* amorphous Ge47S29Te24: r²SCAN+rVV10 (remark: a learned potential made the glass; this method failed its lab check; its conductivities tend to be low) Allen–Feldman thermal conductivity κAF at T = 600 K 0.190 W/mK
* amorphous In76Zn24 oxide: r²SCAN+rVV10 (remark: a learned potential made the glass; this method failed its lab check; its conductivities tend to be low) Allen–Feldman thermal conductivity κAF at T = 100 K 0.458 W/mK, Allen–Feldman thermal conductivity κAF at T = 150 K 0.598 W/mK, Allen–Feldman thermal conductivity κAF at T = 200 K 0.693 W/mK, Allen–Feldman thermal conductivity κAF at T = 250 K 0.757 W/mK, Allen–Feldman thermal conductivity κAF at T = 400 K 0.851 W/mK, Allen–Feldman thermal conductivity κAF at T = 500 K 0.878 W/mK
* amorphous In40Ga26Sn23Zn11 oxide: r²SCAN+rVV10 (remark: a learned potential made the glass; this method failed its lab check; its conductivities tend to be low) Allen–Feldman thermal conductivity κAF at T = 100 K 0.453 W/mK, Allen–Feldman thermal conductivity κAF at T = 150 K 0.599 W/mK, Allen–Feldman thermal conductivity κAF at T = 200 K 0.698 W/mK, Allen–Feldman thermal conductivity κAF at T = 250 K 0.767 W/mK, Allen–Feldman thermal conductivity κAF at T = 400 K 0.873 W/mK, Allen–Feldman thermal conductivity κAF at T = 500 K 0.905 W/mK
* amorphous Ge19S34Te47: r²SCAN+rVV10 (remark: a learned potential made the glass; this method failed its lab check; its conductivities tend to be low) Allen–Feldman thermal conductivity κAF at T = 600 K 0.129 W/mK